formula, case, functional, remark, ΔrH(298 K) [eV]
reaction Ir(Me-amd)(CO)2(g) + 1/4 O2(g) → Ir(s) + CH3NC(CH3)NCH2(g) + 2 CO(g) + 1/2 H2O(g), "Me-amd: N,N'-dimethylacetamidinate", ωB97M(2) with measured sublimation enthalpies, the same calculation in ωB97M-V missed its lab check, 1.29
reaction MoO2F2(g) + 3/2 Si2H6(g) → Mo(s) + SiF2(g) + 2 SiO(g) + 9/2 H2(g), -, ωB97M(2) with measured sublimation enthalpies, the same calculation in ωB97M-V missed its lab check, 0.73
reaction Rh(MeCp)(chd)(g) + 9/4 (CH3)3CNH2(g) → Rh(s) + 75/8 C2H4(g) + 9/4 HCN(g), "chd: 1,3-cyclohexadiene", ωB97M-V with measured sublimation enthalpies, this method missed its lab check, 8.85
reaction Ru(acac)3(g) + 3/2 CH3OH(g) → Ru(s) + 6 C2H4(g) + 3 CO2(g) + 3/2 HCHO(g), acac: acetylacetonate, ωB97M-V with measured sublimation enthalpies, this method missed its lab check, 3.60
reaction Mo(N(CH3)2)4(g) + 2 SiH3N(CH3)2(g) → MoSi2(s) + 6 HN(CH3)2(g), -, ωB97M(2) with measured sublimation enthalpies and rev-vdW-DF2's formation energy of the solid, the same calculation in ωB97M-V missed its lab check, -3.08
reaction Ni(acac)2(g) + 2 SiH3N(CH3)2(g) → NiSi2(s) + 2 CH3C(O)CHCCH2(g) + 2 CH3NCH2(g) + 3 H2(g) + 2 H2O(g), acac: acetylacetonate, CCSD(T) with measured sublimation enthalpies and rev-vdW-DF2's formation energy of the solid, -, 4.34
the reaction RuCl2(CO)3(g) + 4 [AlH(CH3)2]2(g) → RuAl6(s) + 2 AlCl(g) + 3 CO(g) + 4 H2(g) + 16 CH3(g), -, ωB97M(2) with measured sublimation enthalpies and rev-vdW-DF2's formation energy of the solid, the same calculation in ωB97M-V missed its lab check, 30.59